MS2 predicts that rock-salt YbS (space group Fm-3m) (remark: the same as its TO mode, since it is a metal in this method) has a LO phonon frequency at Γ of 242 cm⁻¹. Experimentally, it has a zone-centre LO phonon of 276 cm⁻¹ (77 K, IR).

PBE+D3 gives sanmartinite (zinc tungsten oxide) (remark: the highest of several in any direction) a LO phonon frequency at Γ of 869 cm⁻¹.

BLYP predicts that Na2Ti3O7 (space group P21/m) (remark: the highest of several in any direction) has a LO phonon frequency at Γ of 894 cm⁻¹.

revPBE gives tetragonal neodymium orthovanadate (space group No. 141) (remark: the highest of several in any direction) a LO phonon frequency at Γ of 901 cm⁻¹.

PBE+U predicts that beta-Bi2Mo2O9 (remark: the highest of several in any direction) has a LO phonon frequency at Γ of 901 cm⁻¹.

r2SCANh predicts that chalcopyrite copper gallium disulfide (remark: the highest of several in any direction) has a LO phonon frequency at Γ of 399 cm⁻¹.

r2SCAN0 predicts that 3R-copper indium oxide (remark: the highest of several in any direction) has a LO phonon frequency at Γ of 747 cm⁻¹.

RPBE gives cubic silver(I) molybdate (space group No. 227) (remark: the highest of several) a LO phonon frequency at Γ of 819 cm⁻¹.

r2SCAN+rVV10 predicts that tetragonal calcium tungsten oxide (space group No. 88) (remark: the highest of several in any direction) has a LO phonon frequency at Γ of 907 cm⁻¹.

BLYP gives orthorhombic tritantalum pentanitride (remark: the highest of several in any direction) a LO phonon frequency at Γ of 897 cm⁻¹.

DFT (LDA) gives KTaO3 (space group Pm-3m) (remark: the highest of several) a LO phonon frequency at Γ of 816 cm⁻¹.

hybrid DFT (HSE06) predicts that tetragonal bismuthyl chloride (remark: the highest of several in any direction) has a LO phonon frequency at Γ of 554 cm⁻¹.